| Formula | Symmetry | Functional | Result | measured |
|---|---|---|---|---|
| orthorhombic Mn₂NiO₄ | Imma | r²SCAN+U | K0 175 GPa | Mn2NiO4 (Fd-3m): bulk modulus 206 GPa |
| monoclinic ordered AgAlSe₀.₅S₁.₅ | C2 | r2SCAN meta-GGA | average Bader volume of Ag 22.0 Å³; average Bader volume of Al 5.5 Å³; average Bader volume of Se 33.4 Å³; average Bader volume of S 29.3 Å³ | - |